Simulation summary

H$_{3}$PO$_{4}$-assisted Si(NHSiH$_{3}$)$_{2}$F-NHSiH$_{3}$ + H2O reaction (aqueous Si–N cleavage, silicon nitride cluster model), microsolvated by 3 extra waters, 1 mol/L etchant, associative route | ωB97M-V/SMD//B3LYP-D4 (remark: this method missed its lab check) | electronic energy of the seventh transition state relative to the separated reactants (H transfer) -50.8 kJ/mol | electronic energy of the seventh intermediate relative to the separated reactants (adduct) -61.2 kJ/mol | electronic energy of the eighth transition state relative to the separated reactants (Si-N breaks) -40.0 kJ/mol | electronic energy of the exit-channel complex relative to the separated-reactant asymptote -88.5 kJ mol⁻¹